{"compound": "orthorhombic Cu2Se2SiTe2Zn", "space_group": "Fmm2, #42", "method": "HSE06 hybrid DFT", "mean atomic volume [Å³/atom]": 24.2}
{"compound": "tetragonal potassium indium bromide (K3InBr4)", "space_group": "I4/mmm, #139", "system": "+3.6% biaxial strain in the (001) plane", "method": "evGW@r2SCAN", "theoretical minimum vertical band gap [eV]": 5.128}
{"compound": "trigonal HfSe3TeZr", "space_group": "P3m1, #156", "method": "r2SCAN+rVV10", "remark": "without LO-TO splitting", "maximum zone-center phonon frequency (no LO-TO splitting) [cm-1]": 255}
{"compound": "monoclinic calcium cadmium vanadium oxide (CaCdV2O7)", "space_group": "C2, #5", "method": "PET-OMAD-S (machine-learned potential)", "aggregate shear-wave velocity VS [km/s]": 2.660, "Debye temperature ΘD from the average sound velocity [K]": 367.2}
{"compound": "tetragonal B2CTe", "space_group": "I-42d, #122", "method": "SevenNet-l3i5 (machine-learned potential)", "remark": "doubtful: it relaxed to a cell whose proportions differ from the given one's by over 8%", "B0 [GPa]": 211}
{"compound": "tetragonal intermetallic Zr2VIn", "space_group": "P4/mmm, #123", "method": "HSE06 hybrid DFT", "remark": "without LO-TO splitting", "maximum zone-center phonon frequency (no LO-TO splitting) [cm-1]": 216}
{"compound": "monoclinic aluminum indium sulfide (Al3InS6)", "space_group": "Cm, #8", "method": "r2SCAN meta-GGA", "ε(0)": 6.6}
{"compound": "rhombohedral B2BaGeO6", "space_group": "R-3, #148", "system": "-0.75% uniaxial strain along [0001]", "method": "r2SCAN meta-GGA", "remark": "without LO-TO splitting", "maximum zone-center phonon frequency (no LO-TO splitting) [cm-1]": 1240}
{"compound": "MgHfPd2", "space_group": "Fm-3m", "method": "r2SCAN meta-GGA", "E_f [eV per atom]": -0.71}
{"compound": "hexagonal TlCoCl3 (thallium cobalt trichloride)", "space_group": "P6_3/mmc, #194", "system": "-1.6% biaxial strain in the (10-10) plane", "method": "HSE06 hybrid DFT", "mean atomic volume [Å³/atom]": 25.3}
{"compound": "orthorhombic AlAs5Ga4InP", "space_group": "Pmm2, #25", "method": "DFT (PBEsol)", "remark": "doubtful", "mean clamped-ion dielectric constant": 12.75, "mean long-wavelength refractive index": 3.571}
{"compound": "tetragonal GeSiSn2", "space_group": "P-4m2, #115", "system": "-1.5% biaxial strain in the (001) plane, other dimensions held", "method": "HSE06 hybrid DFT", "theoretical Eg [eV]": 0.66}